First-principles data

Formula & Symmetry & System & Theory & Hole mass (harmonic mean over directions) [m_e] \\
\hline
C4O2S4 & No. 14 & at 1.5 GPa & rVV10 & 2.354 \\